Simulation summary

interstitial H at the metastable form of the coincidence interface of IrAl(110) with O-terminated α-quartz SiO2(0001), one solute atom per 1.27 nm², matched at 10:6 surface cells, rotated by 0°, SiO2 strained by 1.4% and -0.6% by r2SCAN (remark: not checked against measurements; an idealized interface, with no sites tried inside the SiO2; the partner has distorted; the clean interface may be only metastable; the host has moments that may be an artifact) → segregation energy of the most favorable segregation site, with respect to an interstitial site in bulk IrAl (negative for binding) -2.69 eV